First-principles data

formula	symmetry	case	theory	result
Mg2SnSiO6	R3	-	DFT-PBE	electron effective mass 0.37 m₀
monoclinic HfSnSi2O8	P2	-	DFT-PBE	electron effective mass 0.46 m₀
NaAs2	Fd-3m	-	DFT-PBEsol	bulk elastic modulus 56 GPa
monoclinic CoNiAl2	P21	at 6 GPa	r²SCAN+rVV10	mean density of states in a window of roughly ±0.2 eV centred on E_F 0.714 states/eV per atom
monoclinic TiPtNi2Si4	Pm	at 15 GPa	WC	computed bandgap 0.00 eV
AgCuAl2	P4mm	-	DFT-PBE	mean density of states in a window of roughly ±0.2 eV centred on E_F 0.369 states/eV per atom
In4SbP3	P-43m	+2.4% biaxial strain in the (001) plane, other dimensions held	PET-OMat-S (machine-learned potential)	total energy per atom referenced to zero strain 11.17 meV/atom; average in-plane stress (σ_xx + σ_yy)/2 (tensile > 0) 2.424 GPa
orthorhombic Hf3SiO8	Immm	+0.8% uniaxial strain along [010]	DFT-PBEsol	atomic volume 11.2 Å3/atom